Simulation summary

ZrTiPt2Si2 in P-4m2 (-1.5% biaxial strain in the (001) plane) was studied in DFT-HSE06, where its theoretical bandgap equals 1.6 eV.

Within DFT-r2SCAN, cubic perovskite strontium ferrate(IV) in Pm-3m, #221 is found to have a lattice parameter a of 3.828 Å, a ρ of 5.670 g/cm^3, a nearest-neighbor distance averaged over all atoms of 2.072 Å, a shortest Fe–neighbor distance in the first coordination shell of 1.914 Å and a longest Fe–neighbour distance in the first coordination sphere of 1.914 Å. Measurements on it find a = 3.868 Å (cubic perovskite, powder, synchrotron XRD) and a density of 5.488 g/cm³ (perovskite, from unit-cell volume).

Within DFT-PBEsol, SrV2O6 in C2/m (remark: without LO-TO splitting) is found to have a highest phonon wavenumber at q = 0 (without LO–TO splitting) of 1003 1/cm.

tetragonal FeAgI4 in I-4, #82 was studied in rev-vdW-DF2 (remark: not the ground state), where its largest local spin magnetic moment μ_spin equals 3.491 μ_B.